{"formula": "TaMoTe4", "case": "two-dimensional structure", "xc": "PET-OMat-S (machine-learned potential)", "E_f [eV/atom]": -0.30}
{"formula": "SrSm", "sg": "R-3m", "xc": "MACE-MPA-0 (machine-learned potential)", "E_f [eV/atom]": 0.20}
{"formula": "K2BiNbO6", "sg": "P4/mmm", "xc": "SevenNet-0 (machine-learned potential)", "E_f [eV/atom]": -1.78}
{"formula": "MoC2", "sg": "P6222", "xc": "r2SCAN", "E_f [eV/atom]": 1.24}
{"formula": "NbMoB4", "sg": "Pmmm", "xc": "PBE", "remark": "doubtful: it includes the strain energy of another functional's geometry", "E_f [eV/atom]": -0.50}
{"formula": "AgTe3", "sg": "Im-3m", "xc": "MACE-MPA-0 (machine-learned potential)", "E_f [eV/atom]": -0.07}
{"formula": "Sc4YB2N7", "sg": "Cm", "xc": "PET-OMat-S (machine-learned potential)", "E_f [eV/atom]": -1.28}
{"formula": "ordered MoS1.5Te0.5", "sg": "Imm2", "xc": "optB88-vdW", "remark": "doubtful: it includes the strain energy of another functional's geometry", "E_f [eV/atom]": -0.80}
{"formula": "MoReTe4", "sg": "P-6m2", "xc": "LDA", "remark": "doubtful: it includes the strain energy of another functional's geometry", "E_f [eV/atom]": 0.03}
{"formula": "Ni2TaSi", "sg": "P4mm", "xc": "r2SCAN", "remark": "doubtful: it includes the strain energy of another functional's geometry", "E_f [eV/atom]": -0.27}
{"formula": "Ru2SiO", "sg": "P-6m2", "xc": "r2SCAN+rVV10", "remark": "doubtful: it includes the strain energy of another functional's geometry", "E_f [eV/atom]": -0.27}
{"formula": "K3NaFeCl6", "sg": "R-3m", "xc": "PBEsol", "E_f [eV/atom]": -1.57}
{"formula": "TiSi2O6", "sg": "C2", "xc": "PBEsol", "E_f [eV/atom]": -2.91}
{"formula": "LiAgAu2Cl8", "sg": "P-1", "xc": "PBE+D3(BJ)", "E_f [eV/atom]": -0.67}
{"formula": "Nb2AlCN2", "sg": "I4mm", "xc": "LDA", "remark": "doubtful: it includes the strain energy of another functional's geometry", "E_f [eV/atom]": -1.10}
{"formula": "Zn3SeTe2", "sg": "I-4m2", "xc": "LDA", "E_f [eV/atom]": -0.46}